First-principles data

A (110) thin film of TaC (about 8 Å thick, with Hf for the outermost Ta) was studied in DFT (PBEsol), where its mean nearest-neighbor separation equals 2.160 Å, its separation of the outermost nuclei along the surface normal equals 6.173 Å and its dNN between a substituted site and the rest of the film equals 2.157 Å.
Within DFT (LDA), the (010) surface of RuIr5 (C2/m) (12.1 Å film) is found to have a mean nearest-neighbor separation of 2.608 Å, a film thickness (nucleus to nucleus) of 10.50 Å and a shortest interatomic contact of 2.568 Å.
Within DFT (PBEsol), δ-WN (11-20) (10.0 Å film) is found to have a mean nearest-neighbor separation of 2.136 Å, a film thickness (nucleus to nucleus) of 8.398 Å and a shortest interatomic contact of 2.091 Å.
AuAg3 (001) (#12) (14.7 Å film) was studied in DFT (LDA), where its mean nearest-neighbor separation equals 2.789 Å, its film thickness (nucleus to nucleus) equals 13.71 Å and its shortest interatomic contact equals 2.742 Å.
half-Heusler MgCuSn (110) (8.7 Å film) was studied in DFT (PBEsol), where its mean nearest-neighbor separation equals 2.624 Å, its film thickness (nucleus to nucleus) equals 6.638 Å and its shortest interatomic contact equals 2.591 Å.
Within DFT (PBEsol), L12 CdPt3 (111) (4.6 Å film) is found to have a mean nearest-neighbor separation of 2.739 Å, a film thickness (nucleus to nucleus) of 2.966 Å and a shortest interatomic contact of 2.702 Å.
Within DFT (r2SCAN), TaNbAsP (010) (#7) (4.8 Å film) is found to have a mean nearest-neighbor separation of 2.513 Å, a film thickness (nucleus to nucleus) of 4.082 Å and a shortest interatomic contact of 2.438 Å.
Within DFT (PBE), α-WSi2 (001) (3.9 Å film) is found to have a mean nearest-neighbor separation of 2.533 Å, a film thickness (nucleus to nucleus) of 2.498 Å and a shortest interatomic contact of 2.497 Å.